First-principles data

Task: estimate the PBEsol on HSE06 geometries result for a N-on-Ga antisite in wurtzite gallium(III) nitride (P63mc, #186) (charge +3, spin 1/2, about Cs symmetry, nucleus: Ga with 4 N at 1.94 to 1.96 Å, 3.49 Å from the atom with the most spin).
Answer: quadrupole coupling eQVzz/h of ⁶⁹Ga 3.69 MHz and net spin on the atom (in its Voronoi cell) -0.001 electrons

Task: estimate the DFT-HSE06 result for N substituting for O neighboring a Ga-on-Zn antisite in monoclinic IGZO (P2/m, #10) (Ga and Zn ordered in rows, charge +1, spin 1/2, on the O site with 2 Ga and 2 Zn at a mean 2.03 Å, about Cs symmetry, nucleus: Ga with 3 O at 1.86 to 1.91 Å and 1 N at 1.93 Å, part of the defect, 1.93 Å from the atom with the most spin).
Answer: quadrupole coupling eQVzz/h of ⁶⁹Ga 18.1 MHz, field-gradient asymmetry η 0.83, net spin on the atom (in its Voronoi cell) -0.006 electrons, net s spin on the atom (in its PAW sphere) -0.007 electrons, net p spin on the atom (in its PAW sphere) -0.009 electrons and net d spin on the atom (in its PAW sphere) 0.005 electrons